Computed values

Within HSE06@PBE, a (010)-oriented CdPbO2 surface (space group P2_1/m, no. 11) (8.0 Å thick film) is found to have an ionization potential of 6.02 eV.
A sheet of ReVS3Te (space group Pmn21) (2 layers) was studied in DFT-LDA (remark: doubtful), where its ionization potential equals 4.04 eV.
Within r2SCAN+rVV10, an atomically thin sheet of ZrSSe (space group P-3m1, no. 164) (number of layers: 1) (remark: doubtful) is found to have an ionization potential of 6.79 eV.
Within HSE06 hybrid DFT, a (010)-oriented Sb4S3Te3 surface (space group Cm, no. 8) (8.2 Å thick film) is found to have an ionization potential of 5.38 eV.